DFT (r2SCAN) predicts that the Si(001) slab with an extra 3 F (model 951291) has an energy relative to the starting structure of -1.39 eV.